First-principles data

formula  space group  theory  result
SrBi2IrO6  P21/c  HSE06 hybrid DFT  max abs(m) in Ir atomic spheres 0.52 Bohr magnetons
Na4FeIn3O8  R-3m  HSE06 hybrid DFT  max abs(m) in Fe atomic spheres 4.11 Bohr magnetons
CaLa2VO6  R-3  HSE06 hybrid DFT  max abs(m) in V atomic spheres 0.79 Bohr magnetons
BaAuF4  I4/mcm  HSE06 hybrid DFT  max abs(m) in Au atomic spheres 0.61 Bohr magnetons
Co2IrO6  P42/mnm  HSE06 hybrid DFT  max abs(m) in Ir atomic spheres 0.31 Bohr magnetons; max abs(m) in O atomic spheres 0.17 Bohr magnetons
Ac3Ni2MnO9  P-3m1  HSE06 hybrid DFT  max abs(m) in Mn atomic spheres 2.80 Bohr magnetons; max abs(m) in Ni atomic spheres 1.46 Bohr magnetons
Ag2FeNpO6  C2/m  HSE06 hybrid DFT  max abs(m) in Fe atomic spheres 4.03 Bohr magnetons
FeIn2PuO8  Cmmm  HSE06 hybrid DFT  max abs(m) in Fe atomic spheres 3.95 Bohr magnetons; max abs(m) in Pu atomic spheres 1.41 Bohr magnetons; max abs(m) in O atomic spheres 0.11 Bohr magnetons
CaIrF6  C2/m  HSE06 hybrid DFT  max abs(m) in Ir atomic spheres 0.53 Bohr magnetons
Zr11VO24  P1  HSE06 hybrid DFT  max abs(m) in V atomic spheres 0.76 Bohr magnetons
AgFe2Br8  C2/m  HSE06 hybrid DFT  max abs(m) in Fe atomic spheres 3.87 Bohr magnetons; max abs(m) in Ag atomic spheres 0.27 Bohr magnetons; max abs(m) in Br atomic spheres 0.16 Bohr magnetons
MnReF6  R-3  HSE06 hybrid DFT  max abs(m) in Mn atomic spheres 4.28 Bohr magnetons; max abs(m) in Re atomic spheres 1.51 Bohr magnetons
Ni2O(SO4)  C2/m  HSE06 hybrid DFT  max abs(m) in Ni atomic spheres 1.70 Bohr magnetons; max abs(m) in O atomic spheres 0.20 Bohr magnetons
NaCu(IO3)3  P-1  HSE06 hybrid DFT  max abs(m) in Cu atomic spheres 0.77 Bohr magnetons
RbNa2MnCl6  P1  HSE06 hybrid DFT  max abs(m) in Mn atomic spheres 3.77 Bohr magnetons
Rb3Mn2Cl4F3  Imm2  HSE06 hybrid DFT  max abs(m) in Mn atomic spheres 4.24 Bohr magnetons
RbIr(PO4)2  R-3  HSE06 hybrid DFT  max abs(m) in Ir atomic spheres 0.87 Bohr magnetons
Tl2HgUI6  P1  HSE06 hybrid DFT  max abs(m) in U atomic spheres 2.04 Bohr magnetons
Bi2Cu(SeO3)4  P21/c  HSE06 hybrid DFT  max abs(m) in Cu atomic spheres 0.75 Bohr magnetons
Ba7Sc7F34  C2/m  HSE06 hybrid DFT  max abs(m) in Sc atomic spheres 0.49 Bohr magnetons
PdAuTeO6  C2/c  HSE06 hybrid DFT  max abs(m) in Au atomic spheres 0.50 Bohr magnetons
AgCuIrO4  Imma  HSE06 hybrid DFT  max abs(m) in Ir atomic spheres 0.83 Bohr magnetons; max abs(m) in Cu atomic spheres 0.66 Bohr magnetons; max abs(m) in O atomic spheres 0.17 Bohr magnetons
ZnCo(HPO3)2·5H2O  P-1  HSE06 hybrid DFT  max abs(m) in Co atomic spheres 2.63 Bohr magnetons
MgV6O5F19  P1  HSE06 hybrid DFT  max abs(m) in V atomic spheres 0.79 Bohr magnetons
Fe2Ti3Sb(PO4)6  P1  HSE06 hybrid DFT  max abs(m) in Fe atomic spheres 3.56 Bohr magnetons; max abs(m) in Ti atomic spheres 0.72 Bohr magnetons
VO(HPO4)·2H2O  P21/c  HSE06 hybrid DFT  max abs(m) in V atomic spheres 0.73 Bohr magnetons; max abs(m) in O atomic spheres 0.10 Bohr magnetons
FeInNpO6  P42nm  HSE06 hybrid DFT  max abs(m) in Fe atomic spheres 4.06 Bohr magnetons; max abs(m) in Np atomic spheres 1.13 Bohr magnetons
CuNiAuO4  Imma  HSE06 hybrid DFT  max abs(m) in Ni atomic spheres 1.69 Bohr magnetons; max abs(m) in Cu atomic spheres 0.70 Bohr magnetons; max abs(m) in Au atomic spheres 0.38 Bohr magnetons; max abs(m) in O atomic spheres 0.21 Bohr magnetons
Li4CrF7  F-43m  HSE06 hybrid DFT  max abs(m) in Cr atomic spheres 2.46 Bohr magnetons
SrCaMnTiO6  P21  HSE06 hybrid DFT  max abs(m) in Mn atomic spheres 2.56 Bohr magnetons
Ag2CuPt2O6  C2/m  HSE06 hybrid DFT  max abs(m) in Cu atomic spheres 0.76 Bohr magnetons
Na3PdO4  P2/c  HSE06 hybrid DFT  max abs(m) in Pd atomic spheres 0.28 Bohr magnetons; max abs(m) in O atomic spheres 0.28 Bohr magnetons